With DFT (PBE), we obtain for AlAsGaN (P3m1) an average volume per atom of 16.9 A^3/atom.
With MACE-MPA-0 (machine-learned potential), we obtain for RbLaPb2O6 (P4/mmm) an average volume per atom of 15.7 A^3/atom.